Simulation summary

| formula | space group | case | method | remark | result |
|---|---|---|---|---|---|
| non-crystalline Ga-Zn oxide of metal composition Ga:Zn = 1:2 | - | O atom (neighbours Ga at 1.81 Å (which has 4 O), Zn at 1.91 Å (4 O), Zn at 1.93 Å (4 O); 2.6 Å from the defect) at interstitial H (charge -1; as H on metal; nearest metals Zn at 1.6 Å, Zn at 1.8 Å, Zn at 2.8 Å, Zn at 3.2 Å and Ga at 3.3 Å) | LAK on r²SCAN geometries | such values missed their lab check; a learned potential made the glass; usually not the lowest form at this charge; includes a lasting rearrangement of the glass | quadrupole coupling C_Q of ¹⁷O 5.96 MHz; field-gradient asymmetry η 0.10 |
| methylated amorphous SiO2 as a model for SiOCH, with 2.8 Si–CH3 nm⁻² and 1.4 OH nm⁻² | - | reaction O-H* + Ru(cymene)(chd) → O-Ru(chd)(cymene·H)* (Ru(cymene)(chd) = (1,3-cyclohexadiene)(p-cymene)ruthenium) at a full inhibitor layer of bis(dimethylamino)dimethylsilane (bound by SiMe2(NMe2)2 + H* → SiC4H12N* + C2H7N; 0.7 per nm²), 1.45 nm² periodic slab, gas held at 10 Pa | transition-state theory on optB88-vdW//r²SCAN+rVV10 | not checked against measurements; an unconfirmed saddle; one patch of a glass that a learned potential made; the slab may have a lower form; with estimated vibrations | log10 of the rate constant of the reaction from the adsorbed state in s⁻¹ (250 °C) -3.8 |
| aqueous-phase deprotonation [Ga(NH2OH)(H2O)5]³⁺ → [Ga(NH2OH)(OH)(H2O)4]²⁺ + H⁺ | - | ligand, in any protonation state: hydroxylamine | ωB97M-V/C-PCM//B3LYP-D4 with no outer waters and a literature proton hydration energy | the same calculation in ωB97M-V/SMD missed its lab check | pKa at 25 °C -11.1 |
| the aqueous cleavage of the Ti-N bond of Ti(OH)3-NHTi(OH)3 (a cluster model of the oxidised surface of a nitride of Ti) by oxalic acid | - | 3 further explicit waters, etchant at 1 mol/L, a path on which the metal first binds the new group | LC-ωPBE-D3(BJ)/SMD//B3LYP-D4 | this method missed its lab check; the change with temperature is unreliable; rough, as its top isn't a saddle; the metal has fewer neighbors than in many solids, so may react far more easily than its film; the metal may hold too few waters; ωB97M-V's barriers on metals are below measured ones; forms with a further bridge, which can be much lower, were left out | log10 of the Eyring rate per bond in s⁻¹ (80 °C, 1 mol/L of etchant) 2.7 |
| TiN(111), with a full layer of O in the places of the next N, and H on one O in three | - | reaction O-H* + MoO2Cl2 → O-MoO2Cl* + HCl (first ligand exchange), 0.93 nm² cell | rev-vdW-DF2//r²SCAN+rVV10 | not checked against measurements; the path was followed in a higher electronic state | adsorption energy before reaction (negative if bound) -0.96 eV |
| nickel monoaluminide | Pm-3m, cubic | silver on the aluminum site (Ag_{Al}) | RPBE + defect scattering theory | not checked against measurements | residual resistivity in the dilute limit 2.24 μΩ cm per at.% |
| amorphous Ga2O3 | - | O atom (bonded to 3 Ga; 2.61 Å from the defect) at interstitial H (charge +1; as a hydroxyl; nearest metals Ga at 2.4 Å, Ga at 2.4 Å, Ga at 2.7 Å, Ga at 2.7 Å and Ga at 2.7 Å) | r2SCAN meta-GGA | not checked against measurements; a learned potential made the glass; without the cell's charged background, about 0.2 eV higher per unit of positive charge; with the core hole its sign may differ | initial-state O 1s binding-energy shift (relative to its element's mean in the defect-free film) -0.02 eV; initial-state O 1s binding-energy shift (relative to the same atom without the defect) 0.35 eV |
| amorphous In-Ga-Zn oxide (In:Ga:Zn = 5:1:3) | - | metal with a share of the trapped electrons at an O vacancy (charge 0) | LAK ΔSCF on r²SCAN geometries | not checked against measurements; a learned potential made the glass; some sites may ionize in a larger cell | core-level Zn 2p binding-energy shift (relative to its element's mean in the defect-free film, mean over 5 sites where that is Zn) 0.05 eV; core-level Zn 2p binding-energy shift (relative to its element's mean in the defect-free film, lowest of 5 sites where that is Zn) -0.21 eV; core-level Zn 2p binding-energy shift (relative to its element's mean in the defect-free film, highest of 5 sites where that is Zn) 0.21 eV; scatter (1σ) of the core-level Zn 2p binding-energy shift (over 5 sites where that is Zn) 0.16 eV |
| hydrogenated amorphous silicon carbonitride (a-SiCN:H, 21 at.% H, Si46N32C26H28 cell) | - | reaction Si-C + NH3 → Si-NH2 + H-C of one molecule with one Si-C bond, for one representative 1.88 Å Si–C bond, attacked Si coordinated by 2 N and 2 C, leaving C by 1 H and 3 Si, at 109°, 114° and 116° to the breaking bond | rev-vdW-DF2 on r²SCAN+rVV10 geometries | not checked against measurements; the glass is a bond-switching model; this glass's gap and easiest reactions may be those of defects | energy of the molecule beside the bond before it reacts (relative to the free gas and the empty glass) -0.61 eV |
| gaseous SiOF⁺ | - | singlet, cation of: fluorooxosilicon | ωB97X-D3(BJ) | - | zero-point energy 0.176 eV |
| W/W(110), single adatom | - | no chemical reaction with the support | r²SCAN+rVV10 | this method missed its lab check | binding energy against the free atom (positive if bound) 6.90 eV |
| ZrO2 (polar orthorhombic Pca2₁) doped with Be on 6.25% of the cation sublattice and charge-balanced by vacancies on 3.12% of O sites | - | fully relaxed, single Zr30Be2O62 SQS | DFT (PBEsol) | not checked against measurements | mean optical permittivity 5.29 |